DFT results

- vitreous GeO2, one N2 molecule, at one cell's bottleneck, in a ring of 11 Ge and 11 O atoms, centred 1.72 Å from the nearest atom of the undisturbed glass, closest contact N to O 2.57 Å: transition-state theory on r2SCAN+rVV10 (remark: not checked against measurements; a learned potential made the glass; the top is approximate, as no saddle converged; uncertain by an order of magnitude or more; a real film may be far more permeable) log10 of the permeability in mol/(m s Pa) (that cell's, dilute gas, 25 °C) -37.0, log10 of the permeability in mol/(m s Pa) (that cell's, dilute gas, 200 °C) -28.9, log10 of the permeability in mol/(m s Pa) (that cell's, dilute gas, 400 °C) -24.7